Calculations on anti-ThCr2Si2-type La<sub>2</sub>BiO<sub>2</sub> with HSEsol yield a D(E) averaged from about 0.4 eV below to about 0.4 eV above E<sub>F</sub> of 0.133 states/eV per atom.
Calculations on CoPt<sub>2</sub>Al<sub>4</sub> in R-3m with HSE06 yield a D(E) averaged from about 0.4 eV below to about 0.4 eV above E<sub>F</sub> of 0.136 states/eV per atom.
With SOGGA11, we obtain for a neutral Cu-site vacancy (site 1 of 2) in Ti<sub>2</sub>IrPtCu<sub>2</sub>Al<sub>2</sub> in P-4m2 (32-atom supercell, referenced to the pure elements) (remark: doubtful: it includes the strain energy of another functional's geometry) an energy of formation of -0.51 eV.
Calculations on ScInSe2 in R3m with HSE06 yield a calculated largest gap near E<sub>F</sub> of 0.517 eV and a calculated highest occupied to lowest unoccupied eigenvalue gap of 0.517 eV.
Calculations on the (110) surface of Li2SiO3 in Cmc21 (14.0 Å film) with PBEsol+D3(BJ) yield a calculated minimum direct band gap of 4.446 eV.
Calculations on La substituting for Ba in BaRh2Zn2 in I4/mmm (1 in 5) with BEEF-vdW yield a D(E) averaged from about 0.4 eV below to about 0.4 eV above E<sub>F</sub> of 0.419 states/eV per atom.
With LDA, we obtain for N at the O position (4-fold site) in NaC<sub>2</sub>O<sub>2</sub> in P2<sub>1</sub>/c (12.5% N-doped) a cell spin magnetic moment of 1 Bohr magnetons and a maximum local spin moment of 0.444 Bohr magnetons.
Calculations on a neutral I-site vacancy in a sheet of Sc<sub>2</sub>S<sub>2</sub>BrI (36-atom supercell, referenced to the pure elements) with PBEsol yield an energy of formation of 2.38 eV.
Calculations on a neutral Mo-on-W antisite in WMo3N2 in P-4m2 (24-atom cell) with r²SCAN yield an average outward displacement of the defect's nearest neighbors of 0.073 angstrom and a maximum displacement of a host atom from its unrelaxed position of 0.223 angstrom.
With LDA, we obtain for a neutral Cl-site vacancy in ZrSHCl in R3m (28-site supercell) a cell spin magnetic moment of 1 Bohr magnetons and a maximum local spin moment of 0.060 Bohr magnetons.
Calculations on a sheet of PbGe2Br6 in C2/m (2 layers) with LDA yield a m<sub>e</sub>* of 0.29 mₑ.
With PBEsol, we obtain for the (11-20) face of Ba<sub>2</sub>Rh in P-3m1 (8.8 Å thick film) (remark: doubtful) a D(E) averaged from about 0.2 eV below to about 0.2 eV above E<sub>F</sub> of 0.916 states/eV per atom.